Simulation summary

Within DFT (PBEsol), Pb substituting for Pt in Pt2Sn3 (P63/mmc) (6.25% Pb) is found to have an average DOS within approximately ±0.4 eV of the Fermi level of 0.343 states/eV per atom.